compound  symmetry  method  remark  result
C4H8F2O6Pb2S2  #15  r2SCAN+rVV10  -  stiffness matrix element C11 100 GPa; stiffness matrix element C12 42.7 GPa; stiffness matrix element C13 49.6 GPa; stiffness matrix element C22 53.5 GPa; stiffness matrix element C23 21.1 GPa; stiffness matrix element C33 52.8 GPa
CaAgBi  #186  r2SCAN+rVV10  -  stiffness matrix element C11 97.9 GPa; stiffness matrix element C12 52.4 GPa; stiffness matrix element C13 25.6 GPa; stiffness matrix element C33 79.7 GPa; stiffness matrix element C44 31.8 GPa
Pd5Au4Bi  #123  r²SCAN  elastically unstable  stiffness matrix element C11 151 GPa; stiffness matrix element C12 156 GPa; stiffness matrix element C13 130 GPa; stiffness matrix element C33 198 GPa; stiffness matrix element C44 58.7 GPa; stiffness matrix element C66 74.1 GPa
Mg3TiPd4  P4/mmm  r²SCAN  -  stiffness matrix element C11 107 GPa; stiffness matrix element C12 104 GPa; stiffness matrix element C13 97.7 GPa; stiffness matrix element C33 129 GPa; stiffness matrix element C44 58.0 GPa; stiffness matrix element C66 58.9 GPa
C7H13NO2  P-1  r2SCAN+rVV10  -  stiffness matrix element C11 38.2 GPa; stiffness matrix element C12 9.3 GPa; stiffness matrix element C13 9.2 GPa; stiffness matrix element C22 35.3 GPa; stiffness matrix element C23 5.7 GPa; stiffness matrix element C33 32.4 GPa
La2MnPd4Ge3  #115  r²SCAN  -  stiffness matrix element C11 169 GPa; stiffness matrix element C12 59.5 GPa; stiffness matrix element C13 101 GPa; stiffness matrix element C33 145 GPa; stiffness matrix element C44 41.8 GPa; stiffness matrix element C66 16.3 GPa
La3Ga2Si2  #12  r²SCAN  -  stiffness matrix element C11 111 GPa; stiffness matrix element C12 27.9 GPa; stiffness matrix element C13 34.6 GPa; stiffness matrix element C22 112 GPa; stiffness matrix element C23 42.8 GPa; stiffness matrix element C33 125 GPa
MgZr7  #225  r²SCAN  -  stiffness matrix element C11 113 GPa; stiffness matrix element C12 68.8 GPa; stiffness matrix element C44 39.7 GPa